rhombohedral KLaTe<sub>2</sub>(10-14)/cubic In<sub>2</sub>O<sub>3</sub>(110) heterojunction; r2SCAN+rVV10 with HSE06 band edges; valence offset (film less substrate) 2.27 eV; conduction offset (film less substrate) 1.62 eV
orthorhombic Gd<sub>3</sub>NbO<sub>7</sub>(100)/anosovite-type Ta<sub>3</sub>N<sub>5</sub>(001) heterojunction; r2SCAN+rVV10 with HSE06 band edges (remark: 4f levels left out); valence offset (film less substrate) -1.66 eV; conduction offset (film less substrate) 0.36 eV
cubic CeO<sub>2</sub>(111)/cubic Si(111) heterojunction; r2SCAN+rVV10 with HSE06 band edges; valence offset (film less substrate) -1.81 eV; conduction offset (film less substrate) 0.55 eV
stannite-type Ag<sub>2</sub>ZnSnS<sub>4</sub>(001)/cubic Mg<sub>3</sub>P<sub>2</sub>(100) heterojunction; r2SCAN+rVV10 with HSE06 band edges; valence offset (film less substrate) -0.13 eV; conduction offset (film less substrate) -1.04 eV
Im-3 IrAs3(100) on R-3m Ca2PI(10-14); r2SCAN+rVV10 with HSE06 band edges; valence offset (film less substrate) 1.20 eV; conduction offset (film less substrate) -0.39 eV
Fd-3m MgAl2O4(111) on P2/c GdTaO4(001); r2SCAN+rVV10 with HSE06 band edges (remark: 4f levels left out); valence offset (film less substrate) 0.69 eV; conduction offset (film less substrate) 2.36 eV
cubic PbS(100)/hexagonal InGaO<sub>3</sub>(11-20) heterojunction; r2SCAN+rVV10 with HSE06 band edges; valence offset (film less substrate) 2.61 eV
monoclinic Zn<sub>2</sub>V<sub>2</sub>O<sub>7</sub>(021)/triclinic In<sub>4</sub>Sn<sub>3</sub>O<sub>12</sub>(100) heterojunction; r2SCAN+rVV10 with HSE06 band edges; valence offset (film less substrate) -0.03 eV; conduction offset (film less substrate) 0.64 eV
cubic CuBr(110)/tetragonal Si<sub>3</sub>Ge(112) [diamond structure (110)] heterojunction; r2SCAN+rVV10 (remark: not checked against measurements); valence offset (film less substrate) -0.04 eV; conduction offset (film less substrate) 0.38 eV
hexagonal MgTe(10-10)/cubic C(111) heterojunction; r2SCAN+rVV10 with HSE06 band edges; valence offset (film less substrate) 1.23 eV; conduction offset (film less substrate) -0.96 eV
cubic Ge(110)/cubic InP(110) heterojunction; HSE06; valence offset (film less substrate) 0.83 eV [observed: the interface of Ge with InP: valence band offset = 0.64 eV (Ge's edge is the higher, photoemission)]
α-ZnAl<sub>2</sub>S<sub>4</sub>(111)/trigonal HfS<sub>2</sub>(0001) heterojunction; r2SCAN+rVV10 with HSE06 band edges; valence offset (film less substrate) 0.94 eV; conduction offset (film less substrate) 2.50 eV
cubic SrS(100)/monoclinic As<sub>2</sub>Se<sub>3</sub>(010) heterojunction; r2SCAN+rVV10 with HSE06 band edges; valence offset (film less substrate) 0.20 eV; conduction offset (film less substrate) 1.65 eV
Ibam Ba2ZnAs2(010) on P-4m2 HgCdTe2(100) [zincblende (110)]; r2SCAN+rVV10 with HSE06 band edges; valence offset (film less substrate) 0.67 eV; conduction offset (film less substrate) 1.35 eV
orthorhombic SrSi<sub>6</sub>N<sub>8</sub>(010)/orthorhombic Si<sub>2</sub>N<sub>2</sub>O(110) heterojunction; r2SCAN+rVV10 with HSE06 band edges; valence offset (film less substrate) 0.64 eV; conduction offset (film less substrate) -1.57 eV
tetragonal AlInP<sub>2</sub>(100) [zincblende (110)]/tetragonal AgInS<sub>2</sub>(110) heterojunction; HSE06 (remark: not checked against measurements); valence offset (film less substrate) 0.41 eV; conduction offset (film less substrate) 1.14 eV
orthorhombic BaB<sub>2</sub>Se<sub>6</sub>(001)/rhombohedral KErS<sub>2</sub>(10-14) heterojunction; r2SCAN+rVV10 with HSE06 band edges (remark: 4f levels left out); valence offset (film less substrate) -0.31 eV; conduction offset (film less substrate) -0.92 eV
palmierite-type Ba<sub>3</sub>V<sub>2</sub>O<sub>8</sub>(01-15)/defect chalcopyrite ZnAl<sub>2</sub>Se<sub>4</sub>(100) heterojunction; r2SCAN+rVV10 with HSE06 band edges; valence offset (film less substrate) -1.11 eV; conduction offset (film less substrate) 1.00 eV
cubic BaSe(100)/rhombohedral KPrTe<sub>2</sub>(10-14) heterojunction; r2SCAN+rVV10 with HSE06 band edges (remark: 4f levels left out); valence offset (film less substrate) -1.11 eV; conduction offset (film less substrate) -0.05 eV
C2/m In2Ge2O7(010) on I4/mmm Ca2ZnN2(001); r2SCAN+rVV10 with HSE06 band edges; valence offset (film less substrate) -3.48 eV; conduction offset (film less substrate) -1.20 eV
Fd-3m CoAl2O4(110) on R-3m Ba3V2O8(01-12); r2SCAN+rVV10 with HSE06 band edges; valence offset (film less substrate) 2.04 eV; conduction offset (film less substrate) 1.79 eV
Pnma YAlO3(100) on Fm-3m Li2Se(110); r2SCAN+rVV10 with HSE06 band edges; valence offset (film less substrate) -2.96 eV; conduction offset (film less substrate) 0.72 eV
B3 BeTe(110)/rhombohedral KLaS<sub>2</sub>(10-14) heterojunction; r2SCAN+rVV10 with HSE06 band edges; valence offset (film less substrate) 0.88 eV; conduction offset (film less substrate) -0.18 eV
tetragonal Cu<sub>2</sub>ZnGeSe<sub>4</sub>(101)/4H-CdBr<sub>2</sub>(0001) [4H polytype] heterojunction; r2SCAN+rVV10 with HSE06 band edges; valence offset (film less substrate) 2.04 eV; conduction offset (film less substrate) -1.06 eV
Immm CsS(011) on Imma MgB7(001); r2SCAN+rVV10 with HSE06 band edges; valence offset (film less substrate) 0.93 eV; conduction offset (film less substrate) 1.48 eV
P-4m2 HgCdTe2(100) [zincblende (110)] on P-4m2 CdZnTe2(100) [zincblende (110)], fit 3; r2SCAN+rVV10 (remark: not checked against measurements); valence offset (film less substrate) 0.12 eV; conduction offset (film less substrate) -0.94 eV
tetragonal AgGaSe<sub>2</sub>(110)/tetragonal CdGeAs<sub>2</sub>(110) heterojunction, fit 3; HSE06 (remark: this method missed its lab check); valence offset (film less substrate) -0.70 eV; conduction offset (film less substrate) 0.24 eV
F-43m CdS(111)B on F-43m AlAs(111)A, fit 3; r2SCAN+rVV10 (remark: not checked against measurements); valence offset (film less substrate) -0.68 eV; conduction offset (film less substrate) -0.84 eV
trigonal La<sub>2</sub>O<sub>2</sub>S(0001)/trigonal Ge<sub>2</sub>Sb<sub>2</sub>Te<sub>5</sub>(0001) heterojunction; r2SCAN+rVV10 with HSE06 band edges; valence offset (film less substrate) -0.96 eV; conduction offset (film less substrate) 2.79 eV
Immm Na2PtO2(010) on P4/nmm BaHBr(001); r2SCAN+rVV10 with HSE06 band edges; valence offset (film less substrate) 0.89 eV; conduction offset (film less substrate) 0.00 eV
tetragonal AlInAs<sub>2</sub>(001) [zincblende (100)]/cubic CdS(100) heterojunction, fit 2; r2SCAN+rVV10 with HSE06 band edges (remark: not checked against measurements); valence offset (film less substrate) 1.02 eV; conduction offset (film less substrate) 0.31 eV
Fm-3m Mg2Ge(111) on Cm InGa3N4(010) [wurtzite (11-20)]; r2SCAN+rVV10 with HSE06 band edges; valence offset (film less substrate) 1.79 eV; conduction offset (film less substrate) 0.02 eV